At the hybrid DFT (HSE06) level, a vanadium-for-silicon substitution next to a hydrogen interstitial in 4H-silicon carbide (4H polytype, charge +1, spin 1/2, on the quasi-cubic site of Si, about C1 symmetry, nucleus: Si with 4 C at 1.85 to 1.95 Å and 1 V at 2.58 Å, 2.58 Å from the atom with the most spin) (remark: the isotropic part lacks core polarization) shows a ²⁹Si a_iso of -14.5 MHz and a b(²⁹Si) (A∥ = a + 2b) of -0.55 MHz.